Computed values

Compound; Symmetry; Case; Method; Remark; Result
monoclinic InGaAl2P2Sb2; P2, no. 3; biaxial ε∥ = +1.2%, (001) plane; r2SCAN meta-GGA; -; lowest zone-centre optic mode frequency (negative when imaginary) 62.31 cm^-1
tetragonal VRu2Zn; P4/mmm, no. 123; at 4 gigapascals; PET-OMAD-S (machine-learned potential); -; lowest zone-centre optic mode frequency (negative when imaginary) 146.3 cm^-1
tetragonal Al4In3Ga; P4/mmm, no. 123; -; PET-OMat-S (machine-learned potential); doubtful: it relaxed to a cell whose proportions differ from the given one's by over 8%; lowest zone-centre optic mode frequency (negative when imaginary) 19.74 cm^-1
Th3P4-type Hf3N4; -; -3% uniaxial deformation along [110]; HISS; -; lowest zone-centre optic mode frequency (negative when imaginary) 97.55 cm^-1
trigonal CuIr2; P-3m1, no. 164; -; HSE06 hybrid DFT; -; lowest zone-centre optic mode frequency (negative when imaginary) 113.0 cm^-1
rhombohedral CaGe2Br6; R-3m, no. 166; -; rVV10; -; lowest zone-centre optic mode frequency (negative when imaginary) 17.57 cm^-1
orthorhombic TiMoP; Pmmn, no. 59; -; DFT (PBEsol); -; "lowest zone-centre optic mode frequency (negative when imaginary) 117.8 cm^-1; electron-phonon coupling constant λ 0.790; mean free path le of conduction electrons at 300 K 2.651 nm"
orthorhombic BeHF; I212121, no. 24; biaxial ε∥ = -3%, (100) plane; r2SCAN meta-GGA; -; "lowest zone-centre optic mode frequency (negative when imaginary) 137.4 cm^-1; direction-averaged optical dielectric constant 2.131; n∞ (orientational average) 1.460"
cubic MgCd3O4; P-43m, no. 215; -0.75% uniaxial deformation along [110]; HSE06 hybrid DFT; -; lowest zone-centre optic mode frequency (negative when imaginary) 86.03 cm^-1
tetragonal CaMg2NSb; P4/mmm, no. 123; -; PET-OMAD-S (machine-learned potential); -; lowest zone-centre optic mode frequency (negative when imaginary) 52.65 cm^-1
Pd3Co2CuIn6; R-3; -; SevenNet-l3i5 (machine-learned potential); -; lowest zone-centre optic mode frequency (negative when imaginary) 17.41 cm^-1
NaInO2; I-42d; -; HSE06 hybrid DFT; doubtful: it relaxed to a cell whose proportions differ from the given one's by over 8%; lowest zone-centre optic mode frequency (negative when imaginary) 145.2 cm^-1